Computed values

compound & case & theory & remark & Zn 2p core-level binding energy shift relative to the Zn average in the defect-free film [eV] \\
\hline
am-InGaZnO4 & Zn atom (neighbours O at 1.98, 2.00 and 2.00 Å; H at 1.66 Å; nearest metal Zn at 2.66 Å; 1.66 Å from the defect) at an O vacancy holding two H (charge +2; as one H on metal and a hydroxyl; the missing O was bonded to 1 Ga and 3 Zn; nearest metals Zn at 1.8 Å, Zn at 1.9 Å, Zn at 2.7 Å, Ga at 3.1 Å and In at 3.4 Å) & LAK ΔSCF on r2SCAN geometries & not checked against measurements; a learned potential made the glass; without the cell's charged background, about 0.2 eV higher per unit of positive charge & 0.45 \\